Task: estimate the DFT (PBEsol) result for Mg3ZnS4 (Cmmm).
Answer: electron effective mass m* 0.27 m_e

Task: estimate the DFT (PBE) result for the (001) surface of GeSiO4 (P21) (21.4 Å film).
Answer: average distance from each atom to its closest neighbor 1.673 angstrom, geometric slab thickness excluding atomic radii 21.13 angstrom and shortest interatomic distance d_min 1.634 angstrom

Task: estimate the PET-MAD-S 1.6+D3(BJ) (machine-learned potential) result for In₂CS (P3m1).
Answer: heat of formation 0.07 eV per atom

Q: What does MS2 give for a (110) slab of magnesium oxide (MgO) (F4̄3m) (11.4 Å film)?
A: The ionization potential is 5.56 eV.
In the lab, MgO (Fm-3m) shows an ionisation energy of 6.7 eV (MIES).

Task: estimate the r2SCAN meta-GGA result for neutral antisite Al on the In sublattice in InAlO₃ (R3m) (35-atom cell, from the pure elements) (remark: doubtful: it includes the strain energy of another functional's geometry).
Answer: ΔEf -2.70 eV

Q: What does PBE+D3(BJ) give for a sheet of Hf2Se3S (Cm) (3 layers)?
A: The electron affinity (EA) is 5.12 eV.

Task: estimate the DFT (PBE) result for Yb₄S₃O (Pm3̄m) (remark: doubtful: the cell and its end members may not have kept one structure).
Answer: YbO–YbS mixing energy (Fm3̄m endmembers as reference) 143.4 meV/atom

Task: estimate the DFT-LDA result for Li₄GeS₂O₂ (Cmcm).
Answer: volume 13.5 Å^3/atom

Task: estimate the DFT (PBEsol) result for a ZrTiGe₂Si₂(100) slab (C2) (4.4 Å film).
Answer: electron affinity (EA) 4.28 eV

Q: What does DFT (PBEsol) give for a cubic sodium selenoantimonate(001) slab (7.4 Å film)?
A: The surface energy per unit area is 0.23 J/m^2.

Task: estimate the LAK result for a (112̄0) slab of bismuth antimonide (BiSb) (R3m) (4.5 Å film).
Answer: electron affinity (EA) 4.29 eV

Task: estimate the r2SCAN+rVV10 result for a Hf₂Zr₂C₃N(112̄0) slab (R3̄m) (8.2 Å film) (remark: doubtful: it includes the strain energy of another functional's geometry).
Answer: surface energy per unit area 3.78 J/m^2

Task: estimate the revPBE result for Pd4GeSi3 (Pm) (under -3% of biaxial strain in the (010) plane (on the ordered crystal's own axes)).
Answer: DOS within ~0.4 eV of EF 0.266 states/eV per atom

Q: What does PET-OMat-S (machine-learned potential) give for WSiC₂ (R3m)?
A: The volume is 11.7 Å^3/atom.

Q: What does DFT-LDA give for an Al₂NP(112̄0) slab (P3m1) (8.6 Å film) (remark: doubtful: it includes the strain energy of another functional's geometry)?
A: The surface energy per unit area is 0.50 J/m^2.

Q: What does r2SCAN meta-GGA give for Ga3Sb2P (Cm)?
A: The volume is 25.7 Å^3/atom.